| Compound | System | Method | Remark | Result |
|---|---|---|---|---|
| monoclinic HfO₂ | Ca–Ta defect pair (Ca_Hf–Ta_Hf), charge -2, spin 1/2, about C1 symmetry, nucleus: O with 3 Hf at 2.09 to 2.29 Å and 1 Ta at 2.26 Å, 2.26 Å from the atom with the most spin | r2SCAN on HSE06 geometries | in a test radical the isotropic part was over 25% off the all-electron value | Fermi contact hyperfine coupling a_iso of ¹⁷O -3.51 MHz; anisotropic part b of the ¹⁷O hyperfine interaction (A∥ = a_iso + 2b) -3.69 MHz |
| corundum (Al₂O₃) | C–Zn defect pair (C_Al–Zn_Al), charge +3, spin 3/2, about C3 symmetry, nucleus: O with 3 Al at 1.86 to 1.94 Å, with the most spin, mean of 3 alike | DFT-HSE06 | a state with opposed spins is lower; the ground state is unsure | Fermi contact hyperfine coupling a_iso of ¹⁷O -15.2 MHz; anisotropic part b of the ¹⁷O hyperfine interaction (A∥ = a_iso + 2b) -40.1 MHz; electric quadrupole interaction constant eQV_zz/h of O-17 -13.1 MHz; asymmetry parameter η 0.20; spin density integrated over the atom's Voronoi cell 0.773 electrons; l = 0 projected spin population in the atom's PAW sphere 0.011 electrons |
| baddeleyite (ZrO₂) | Zr-site Mo, charge -1, spin 3/2, about C1 symmetry, nucleus: O with 2 Zr at 2.00 to 2.13 Å and 1 Mo at 2.03 Å, 2.03 Å from the atom with the most spin | DFT-HSE06 | - | Fermi contact hyperfine coupling a_iso of ¹⁷O 1.12 MHz; anisotropic part b of the ¹⁷O hyperfine interaction (A∥ = a_iso + 2b) 1.75 MHz; electric quadrupole interaction constant eQV_zz/h of O-17 -1.39 MHz; asymmetry parameter η 0.50; spin density integrated over the atom's Voronoi cell 0.088 electrons; l = 0 projected spin population in the atom's PAW sphere -0.001 electrons |